First-principles data

Formula, Symmetry, Method, Remark, Enthalpy of mixing ΔH_mix from the C2/c end members HgO and CdO [meV/atom]
Cd5HgO6, C2/m, PBEsol+D3, doubtful: it includes the strain energy of another functional's geometry, -12.53